Computed values

Compound; System; Functional; Remark; Result
α-cristobalite SiO2(101) with 4.9 NH2 per nm²; etch step (*O)3Si(NH2) + HF(g) + H2O(g) → (*O)3SiF + H2O(g) + NH3(g) (HF replacing NH2, with H2O as the proton's relay), 1.63 nm² cell; r2SCAN+rVV10; the surface is metastable, as it has a lower form; "computed gap of the thin slab with its surface states (before the step) 5.43 eV; computed gap of the thin slab with its surface states (after the step, with any gaseous product gone) 5.17 eV"
the reaction HCHO* → CH2* + O* on Mo(110) precovered with 6.2 I per nm²; 1.12 nm² cell; r2SCAN+rVV10//rev-vdW-DF2; the same calculation in rev-vdW-DF2 missed its lab check on clean surfaces' barriers; "activation barrier from the adsorbed reactant 0.37 eV; reverse activation barrier from the separately adsorbed products 2.21 eV; energy of the transition state less that on the clean surface, both relative to the gas 0.97 eV"